DFT results

When amorphous iron-cobalt-phosphorus (69 at.% Fe, 7 at.% Co and 24 at.% P) is calculated with r2SCAN meta-GGA (remark: a learned potential made the glass; this method failed its lab check), the κL(300 K) is 0.83 W/m·K.